First-principles data

## one Sb atom on free-standing monolayer 1H-MoS2 with a vacancy of one Mo and three of its S neighbours (cut from the upper face)
HSE06+rVV10 on r2SCAN+rVV10 geometries results
remark: not checked against measurements; leaving the opening costs more
activation energy for passing through the sheet from above, starting from the landing site: 1.19 eV
penetration barrier from below, relative to the landing site: 1.07 eV

## aqueous cleavage of the Si-H bond of Si(OSiH3)3-H (a cluster model of silicon's native oxide) by water (helped by HF), 3 further explicit waters, etchant at 1 mol/L, an alternative to the lowest path found, associative path
r2SCAN-D4/SMD//B3LYP-D4 results
remark: this method missed its lab check
Gibbs energy of activation at 25 °C taken as the largest increase from the reactants or any preceding minimum: 107.9 kJ mol⁻¹

## GaN with 45.8% cation-site Sc doping in the layered-hexagonal (h-BN-type) phase, layers held planar, stress-free, one quasi-random Ga26Sc22N48 cell
r2SCAN+rVV10 results
lattice constant a: 3.505 angstrom
c-axis length: 4.509 angstrom

## the aqueous cleavage of the Si-N bond of Si(NH2)3-N(SiH3)2 (a cluster model of silicon nitride) by F⁻ with NH4⁺, 3 further explicit waters, etchant at 1 mol/L, its parts already together, associative path
LC-ωPBE-D3(BJ)/SMD//B3LYP-D4 results
remark: this method missed its lab check; probably overstates the barrier, as another protonated group would leave first; ωB97M-V's Si-N barriers are far below those from measured etch rates
Gibbs energy of activation at 25 °C taken as the largest increase from the reactants or any preceding minimum: 78.0 kJ mol⁻¹
log10 of the Eyring rate constant per bond (s⁻¹) at 25 °C and 1 M preassociated etchant: -0.9

## reaction Ru(CH2CHCH2)2(cod)* + O* → Ru(CH2CHCH2)(CH2CHCH)(cod)* + OH* on Ru(0001), cod: 1,5-cyclooctadiene
optB88-vdW//rev-vdW-DF2 results
remark: this method puts whole depositions too far uphill
reaction energy for separately adsorbed reactants and products: -1.50 eV

## the asymmetric 40.5° grain boundary (5 -14 3)/(-5 -13 6) (Σ23) in CsCl-type RuAl
RPBE results
remark: not checked against measurements
interfacial energy of the grain boundary: 1.5 J/m^2

## amorphous InGaZnO4 of low density (5.53 g/cm³), O atom (bonded to 2 In and 1 Ga; 3.21 Å from the defect) at an O vacancy (charge +2; the missing O was bonded to 2 In and 1 Ga; nearest metals In at 2.4 Å, In at 2.5 Å, Ga at 2.9 Å, Ga at 3.0 Å and Zn at 3.1 Å)
LAK on r2SCAN geometries results
remark: such values missed their lab check; a learned potential made the glass
¹⁷O quadrupole coupling constant (C_Q): 4.96 MHz

## Σ3 asymmetric [1-10] tilt GB with boundary planes (110) and (114) in CsCl-type NiAl
GGA-PBEsol results
remark: not checked against measurements
specific grain boundary energy: 0.751 J/m^2

## MgO in the rock-salt structure with Be occupying 2 of the 16 Mg sites in the cell, one quasi-random cell, (111) film at -1% biaxial strain, space group P1, pseudocubic axes a ≤ b ≤ c, single domain at 0 K and fixed strain
GGA-PBEsol results
remark: the same calculation in r2SCAN+rVV10 missed its lab check; r2SCAN+rVV10 misses the rise in permittivity seen in real (Be,Mg)O films
Tr(ε$_{static}$)/3: 10.2
static dielectric constant perpendicular to the film: 9.90
static k-value in the a direction: 9.91
static dielectric constant along b: 9.97
ε$_{c}$(0): 10.7

## dissociative electron ionisation of an isolated TiCl$_{2}$(NH$_{2}$)$_{2}$ molecule giving neutral TiCl(NH$_{2}$)$_{2}$, Cl⁺ and 2 outgoing electrons
r2SCAN-D4//ωB97X-D3(BJ) results
remark: not checked against measurements
reaction threshold energy from thermochemistry at 0 K: 17.51 eV

## Zr$_{5}$CuSn$_{3}$ (P6$_{3}$/mcm, #193), r2SCAN structure
LAK + Boltzmann transport with a constant mean free path results
remark: the same calculation in r2SCAN missed its lab check; a component's sign depends on the scattering that is assumed; may not be converged; so anisotropic that a polycrystal's value can lie far from the mean
ordinary Hall coefficient for B ∥ a and ω$_{cτ}$ ≪ 1 at 295 K (R$_{H}$ < 0 for electrons): 0.207 ×10⁻¹⁰ m³/C
normal Hall coefficient at 295 K in a weak magnetic field parallel to c (negative for n-type conduction): 4.25 ×10⁻¹⁰ m³/C
directional mean of the ordinary Hall coefficient for ω$_{cτ}$ ≪ 1 at 295 K (R$_{H}$ < 0 for electrons): 1.56 ×10⁻¹⁰ m³/C

## carbon (Fd-3m, #227), interstitial phosphorus atom
r²SCAN results
nearest-neighbour P–C distance, charge state +1: 1.69 angstrom
nearest-neighbour P–C distance, charge state 0: 1.64 angstrom
nearest-neighbour P–C distance, charge state -1: 1.53 angstrom

## diamond-cubic germanium, substitutional palladium impurity
DD-RSH-CAM results
remark: an unsure finite-size correction; spin-orbit coupling matters here, and is left out; less sure for a partly filled d or f shell; this method missed its lab check
ε(0/−) − E$_{v}$: 0.46 eV
E$_{c}$ − ε(0/−): 0.26 eV

## 4H-carborundum (P6$_{3}$mc, #186), defect pair of boron incorporated on the silicon sublattice and an interstitial oxygen atom, in its lowest form at each charge
r²SCAN results
remark: not checked against measurements
minimum eigenvalue of the elastic dipole tensor P(q = -1), electron chemical potential at the VBM (positive for a defect that expands the host): -4.2 eV
middle eigenvalue of the elastic dipole tensor, charge state -1, E$_{F}$ at the valence band maximum (positive for lattice expansion): -3.4 eV
largest principal elastic dipole component, q = -1, Fermi level referenced to and set at the VBM (positive sign for lattice dilation): 21.6 eV

## polar orthorhombic (Pca21) ZrO2 with Ti on 6.25% of the cation sites, (111) film at -1% biaxial strain, one quasi-random Zr30Ti2O64 cell
DFT-LDA results
remark: not checked against measurements
mean static k value at fixed strain: 25.4
static dielectric constant normal to the film at fixed strain: 26.1
mean electronic dielectric constant: 5.64
ε$_{aa}$(0) at fixed strain, a being the long axis: 22.0
κ along b (static, fixed strain): 27.7
ε$_{cc}$(0) at fixed strain, c being the polar axis: 26.3

## restructured a-HfO$_{2}$ with F after substituting 2 F for each of 0.8 O atoms per nm², reaction O(surface) + 2 HF(g) → 2 F(surface) + H2O(g), 1.20 nm² cell
r2SCAN+rVV10 results
remark: not checked against measurements; one patch of a glass that a learned potential made
average ΔE of reaction over the coverage range from zero to the present coverage: -1.64 eV

## reactant complex of the gas-phase oxygen transfer MoCl4 + N2O → MoOCl4 + N2, triplet
ωB97X-D3(BJ) results
length of the N–O bond that is cleaved in the reaction: 1.20 angstrom
Mayer bond order of the N–O bond broken in the reaction: 1.47
separation of the molybdenum and oxygen atoms between which the reaction forms a bond: 2.52 angstrom
Mayer bond order of the new Mo–O bond made by the reaction: 0.16

## bilayer of H-MoSTe (S-Mo-Te from the bottom) on WSe2 midway between AbA BcB and AbA CaC stacking, sites lettered from the bottom, anions in capitals, strained to a common lattice
optB86b-vdW results
remark: not checked against measurements; sensitive to the choice of valence shells
E − E(AbA BcB): 22.57 meV per unit cell
vertical separation between the closest atomic planes of neighboring layers: 3.168 angstrom

## interstitial oxygen in amorphous indium gallium zinc oxide (In:Ga:Zn = 3:1:2), Fermi level at the conduction band minimum, against ½O2
r²SCAN results
remark: a learned potential made the glass; not checked against measurements, and a related check on crystals missed
site-to-site standard deviation of the formation energy in charge state 0: 0.23 eV
site-to-site standard deviation of the formation energy in charge state -2: 0.27 eV

## wurtzite AlN with 16.7% Be and 16.7% Ti on the cation sublattice, stress-free, one quasi-random Al32Be8Ti8N48 cell
DFT-LDA results
remark: the same calculation in r2SCAN+rVV10 missed its lab check
electromechanical coupling coefficient k_t²: 18.3 %

## CH$_{3}$N(CH$_{3}$)CHC(CH$_{2}$)O(ads) on Cu(111)
rev-vdW-DF2 results
total net Bader charge summed over the adsorbate atoms: -0.36 e
Δφ on adsorption at 0.9 nm² per adsorbate: -1.08 eV
upper end of the adsorbate's harmonic vibrational spectrum: 3094 1/cm

## isolated neutral Se–Pd atom pair, lowest electronic state found, spin-unrestricted
scalar-relativistic PBE0 results
remark: unlike r2SCAN's
net number of unpaired electrons at 0.3 Å: 2
net number of unpaired electrons at 0.4 Å: 0.00
net number of unpaired electrons at 1 Å: 0.00

## the aqueous half-reaction [Sn(C6H4O2)(OH)2(H2O)2] + 2 e⁻ ⇌ [Sn(C6H4O2)(OH)2]²⁻ + 2 H2O, ligand, in any protonation state: catecholate
ωB97M-V/SMD//B3LYP-D4 with no outer waters and a literature proton hydration energy results
remark: this method missed its lab check; the method's mean absolute error on like measurements is 0.49 V
standard reduction potential E° versus the standard hydrogen electrode: -0.38 V

## TiF$_{4}$/fluorinated α-Al$_{2}$O$_{3}$(0001) (15.3 bridging F nm⁻²), coverage 0.73 per nm², intact
r2SCAN+rVV10 results
remark: not checked against measurements
adsorption energy (negative if bound): -0.30 eV

## Si$_{4}$O$_{5}$N$_{2}$ glass, reaction Si-N + NH3 → Si-NH2 + H-N of one molecule with one Si-N bond, at one 1.81 Å bond picked for a low transition state, with the attacked Si bonded to 2 O and 2 N, and the leaving N to 3 Si at angles of 86° and 150° to the bond
r2SCAN+rVV10 results
remark: a learned potential made the glass
zero-point correction to E$_{TS}$, with the free gas and the empty glass as reference: 0.10 eV
ZPVE contribution to the reaction energy ΔE$_{r}$ (w.r.t. the gas-phase reactant and guest-free glass): 0.11 eV

## outward diffusion of H at the ferromagnetic Co(0001) surface, 2.1 H atoms/nm², from its most stable site up to 2.15 Å deep to that on the surface, no tunneling
r2SCAN+rVV10 + harmonic transition-state theory on rescaled rev-vdW-DF2 geometries and vibrations results
log₁₀ rate constant (s⁻¹) at 200 °C: 10.7
log₁₀ rate constant (s⁻¹) at 300 °C: 11.1
log₁₀ rate constant (s⁻¹) at 400 °C: 11.4

## IrAl (Pm-3m, #221), free-standing [111] NW (diameter 0.44 nm), 6 atoms per repeat, as Al3Ir3
PBEsol on rescaled r2SCAN geometries results
maximum magnetic moment per atomic site: 0.32 μB
minimum atomic magnetic moment m$_{min}$ (negative when opposite to the largest moment): 0.00 μB
net magnetic moment per 6-atom cell (sum of atomic moments): 0.96 μB

## pristine (111) face of Cu$_{2}$O, ordered monolayer of the thiol C4H10S (R-SH → RS* + H*, R = butyl, H* on a surface anion), 4.84 molecules per nm², 3 per cell
optB88-vdW on rev-vdW-DF2 geometries results
remark: not checked against measurements; a non-stoichiometric surface may be more stable; the molecules pull a cation off the surface, and may etch it
SAM formation energy per molecule vs the unfunctionalized surface and gas-phase precursor (negative if exothermic): -2.09 eV

## subsurface H (interstitial) at stepped Mo(321), the most weakly bound atom of an adsorbed layer of 10.8 H atoms/nm² (6 per cell), with the others left on the surface, most stable site up to 2.15 Å deep
rev-vdW-DF2 results
vertical offset of H above the highest atoms of the clean substrate: -0.72 angstrom
H–Mo NN distance: 1.80 angstrom
r(H–H) to the nearest neighbouring H atom: 2.17 angstrom
distance d_H–H to the nearest neighbouring H of the overlayer: 2.17 angstrom
Bader charge of the hydrogen atom: -0.49 e

## the gas-phase dissociation AlH3(NH3)⁺ → AlH3⁺ + NH3
ωB97M-V//ωB97X-D3(BJ) results
remark: not checked against measurements
reaction energy for dissociation at 0 K: 2.58 eV

## near-interfacial dangling bond on a C atom that replaces a top-layer Si and bonds to three other C atoms in SiO$_{2}$-covered polar-face 4H-SiC (model 4), 0.9 Å into the 4H-SiC from interface 1, the Si face, (0001), of 4H-SiC against SiO2, total charge 0, reaction: C-H + HF → C-F + H2
r2SCAN+rVV10 results
remark: one path at one site in one model; an end point may not be fully relaxed; more than one step, with one saddle converged; a lower spin state wasn't relaxed; not checked against measurements
forward energy barrier: 3.93 eV
backward barrier: 2.97 eV

## TaSi$_{2}$-on-TaSi$_{2}$(10-12) thermal ALD (Si-terminated starting surface, TaI$_{5}$ pulse then SiH$_{3}$CH$_{3}$ pulse), doses: 10 Pa for 2 s then 100 Pa for 10 s, with 5 s purges
a mean-field microkinetic model on rev-vdW-DF2 (worse than guessing on published processes) results
remark: this model missed its lab check; growth from the precursor alone may be false; saturation is unsure, as dense layers rebuild the surface; etching, with solid C favoured; that may be false, as this functional puts deposition too far uphill; the amount may depend on the film's assumed reach
net growth per cycle (GPC) of Si at 400 °C: -7.6 atoms/nm²
net growth per cycle (GPC) of Ta at 400 °C: -3.8 atoms/nm²